Simulation summary

Compound & Symmetry & System & Method & Remark & Result \\
\hline
Na$_6$FeS$_4$ & P6$_3$mc & - & DFT-PBEsol & - & magnetic moment 0.36 μB/atom \\
Y$_6$MoO$_{12}$ & R$\bar{3}$ & - & DFT-r2SCAN & doubtful & hole mass (harmonic mean over directions) 2.170 m_e \\
TiV5C4 & P4/m & - & DFT-r2SCAN & - & volume 9.5 Å³/atom \\
Ba$_2$SeH$_2$ & I4/mmm & -1.6% uniaxial strain along [100] & DFT-r2SCAN & - & volume 24.1 Å³/atom \\
Lu$_2$AuCu & Pmc2$_1$ & - & DFT-HSE06 & - & calculated band gap 0.00 eV \\
NiAuSb$_4$ & P4/mmm & - & TM & - & formation energy 0.01 eV/atom \\
MnIrCoPb & F$\bar{4}$3m & on the lattice of MnIrCoGe & DFT-HSE06 & - & bulk modulus 325 GPa \\
TaGe$_2$ & Pnma & - & DFT-r2SCAN & - & longest distance from Ta to its first shell of neighbours 2.911 Å \\
Sc$_5$Ta$_4$S & I4/mmm & - & PET-OMat-S (machine-learned potential) & without LO-TO splitting & highest zone-center phonon 400 cm-1 \\
Ta$_3$Nb$_2$Pt & Cmmm & - & SevenNet-l3i5 (machine-learned potential) & - & formation energy -0.22 eV/atom \\
Rb$_2$NaTa$_3$O$_9$ & P$\bar{3}$m1 & - & MACE-MPA-0 (machine-learned potential) & - & lowest optical phonon at the zone centre (negative if imaginary) -87.69 cm⁻¹ \\
α-WCl$_6$ & - & at 3 GPa & vdW-DF-C09 & - & hole mass (harmonic mean over directions) 0.626 m_e \\
Sr$_4$CuAuAs$_2$ & P4/mmm & - & DFT-HSE06 & - & electron effective mass 0.16 m_e \\
YGe$_2$ & C2/m & - & DFT (LDA) & - & density of states within about 0.2 eV of the Fermi level 0.447 states/eV per atom \\
HfTa2VC3 & R3m & - & MACE-MPA-0 (machine-learned potential) & - & elastic constant C44 61.69 GPa; Poisson's ratio (Hill average) 0.319; longitudinal speed of sound in a polycrystal 5.663 km/s; transverse speed of sound in a polycrystal 2.922 km/s; elastic Debye temperature 424.4 K \\
Ti2SiCrC4 & P3m1 & on the lattice of Ti2SiMoC4 & DFT-r2SCAN & - & magnetic moment 0.25 μB/atom \\